Simulation summary

## monoclinic HfO2 (P21/c), interstitial H next to interstitial H, net spin 0 μB at charge 0 and 1 μB at charge -1
hybrid DFT (HSE06) results
remark: one charge is never the lowest (negative U); from an extrapolated curve; such values missed their lab check
relaxation energy (charge -1, from the geometry of charge 0): 1.13 eV